compound & space group & method & modulus of rigidity [GPa] & modulus of elasticity [GPa] \\
\hline
CoRh₂Se₄ & C2/m & r²SCAN & 42 & 108 \\
Tc₃P & I-42m & r²SCAN & 99 & 265 \\
Lu₄Hf₃O₁₂ & P-1 & r²SCAN & 83 & 217 \\
AlSI & P2₁/c & r²SCAN & 7 & 18 \\
MnIrO4 & I41md & r²SCAN & 112 & 295 \\
Ti₄ON₃ & Pm-3m & r²SCAN & 177 & 440 \\
Ga₂Si₂O₇ & P2₁/c & r²SCAN & 71 & 181 \\
half-Heusler ScPdBi & - & r²SCAN & 41 & 108 \\
VAl & Cmmm & r²SCAN & 82 & 198 \\
Rb2Sb4S7 & P-1 & r²SCAN+rVV10 & 7 & 18 \\
CaGeTe₂ & P4/mmm & r²SCAN+rVV10 & 29.9 & 74.1 \\
Sc₄Pt₇Si₂ & Pbam & r²SCAN & 74.4 & 196 \\
Ti₄TaRe & P4/mmm & r²SCAN & 42 & 116 \\
BaSm₂NiO₅ & Immm & r²SCAN+U & 69 & 177 \\
Sr₂BN₂F & Pnma & r²SCAN+rVV10 & 21 & 57 \\
Fe₇Ti₃O₁₅ & Cc & r²SCAN+U & 78 & 206 \\